Computed values

Calculations on Ca2MgPbGe2 (space group P-4m2, No. 115) (P-4m2 order with 33% unlike pairs) with PBE yield a theoretical bandgap energy of 0.0 eV. Calculations on ordered In0.5Ga0.5S (space group P6_3mc, No. 186) with PBE0@PBE yield a theoretical bandgap energy of 2.6 eV. Calculations on ordered Hf0.5Zr0.5O2 (space group R-3m, No. 166) (at 8 GPa) with PBE0@PBE yield a theoretical bandgap energy of 6.3 eV. As measured, CdTe (hexagonal, P63mc) has an optical gap of 1.41 eV (SILAR-grown polycrystalline film, 272 nm thick, grain size about 22 nm). Calculations on wurtzite cadmium telluride (-1% biaxial strain in the (11-20) plane) with PBE0 yield a theoretical bandgap energy of 2.2 eV. With PBE, we obtain for Li4AlGa3O8 (space group P-3m1, No. 164) a theoretical bandgap energy of 2.8 eV. With B3LYP, we obtain for K2PbSnBr6 (space group P4/mmm, No. 123) (at 1 GPa) a theoretical bandgap energy of 1.6 eV. With PBEsol, we obtain for Co2SiO4 (cobalt orthosilicate) (space group Fd-3m, No. 227) (+2.4% biaxial strain in the (110) plane) a theoretical bandgap energy of 0.0 eV. Calculations on CaSe2 (space group I4/mmm, No. 139) with r²SCAN0+D4 yield a theoretical bandgap energy of 1.9 eV. In the lab, Cs3Sb (DO3, Fm-3m) at ambient pressure shows a band gap of 1.6 eV. With PBE, we obtain for Cs3Sb (cesium antimonide) (space group Fm-3m, No. 225) (at 2 GPa) a theoretical bandgap energy of 1.0 eV. Calculations on CoAg2Cu (space group Pmm2, No. 25) (at 6 GPa) with WC yield a theoretical bandgap energy of 0.0 eV. With HSE06@PBE, we obtain for NaLaSn2O6 (space group Pmm2, No. 25) a theoretical bandgap energy of 3.6 eV. Calculations on Cs4BiTaCl12 (space group P-3m1, No. 164) with HSE06 yield a theoretical bandgap energy of 2.3 eV. With HSE06, we obtain for Sn3Bi2 (space group P-3m1) (on the lattice of Pb3Bi2) a theoretical bandgap energy of 0.0 eV. With PW91, we obtain for SbTaBi2I2 (space group P-6m2, No. 187) a theoretical bandgap energy of 0.0 eV. In the lab, unstrained BN (hexagonal, P63/mmc) shows a band gap of 6.4 eV (approximate). Calculations on hexagonal boron nitride (+2.25% shear strain between [11-20] and [1-100]) with GFN1-xTB (tight binding) yield a theoretical bandgap energy of 3.3 eV. With PBE+D3(BJ), we obtain for HfSn3S7Se (space group Pm, No. 6) (+2% uniaxial strain along [100]) a theoretical bandgap energy of 0.0 eV. Calculations on ZnSiN2 (zinc silicon nitride) (space group P-6m2, No. 187) (at 1.5 GPa) with PBE+rVV10L yield a theoretical bandgap energy of 0.0 eV. In experiments on AgI (wurtzite, P63mc), the band gap is 2.8 eV (300 K). Calculations on AgI (space group Fm-3m) with GW (G₀W₀@PBE) yield a theoretical bandgap energy of 1.3 eV. In the lab, KTa0.5Nb0.5O3 (alloy) shows a band gap of 3.6 eV. Calculations on K2TaNbO6 (space group R3m, No. 160) with HSE06@PBE yield a theoretical bandgap energy of 3.9 eV. Calculations on tetragonal perovskite PTO (+2.4% uniaxial strain along [001]) with GW (G₀W₀@PBE) yield a theoretical bandgap energy of 3.9 eV. With PBE, we obtain for Cs2CrCl4 (space group I4/mmm) (+1% biaxial strain in the (001) plane) a theoretical bandgap energy of 0.0 eV. With WC, we obtain for cubic cesium lead bromide (space group Pm-3m, No. 221) (+4.5% shear strain between [110] and [001]) a theoretical bandgap energy of 1.4 eV. With HSE03, we obtain for KLaHfTiO6 (space group F-43m, No. 216) a theoretical bandgap energy of 3.6 eV. Calculations on GaBNP (space group P3m1) (on the lattice of AlBNP) with SCAN yield a theoretical bandgap energy of 0.9 eV.